formula	space group	functional	result
Sc4Pt3	R-3m, no. 166	r²SCAN	states at Fermi level with spin-orbit coupling 0.47 per eV per atom; cohesive energy with spin-orbit coupling 5.69 eV/atom
Sr2TiRh4As3	P-4m2, no. 115	r²SCAN	field gradient Vzz (Sr) 1.23 ×10²¹ V/m²; field gradient's asymmetry (Sr) 0.60; quadrupole coupling size (Sr) 9.05 MHz; highest NQR line (Sr) 1.46 MHz; field gradient Vzz (Ti) 1.56 ×10²¹ V/m²; field gradient's asymmetry (Ti) 0.00
LaCu2O4	C2/c	r²SCAN	mean electron mass 1.20 electron masses
La3Rh2Pd2Sn4	Immm, no. 71	r²SCAN	volume 24 Å³ per atom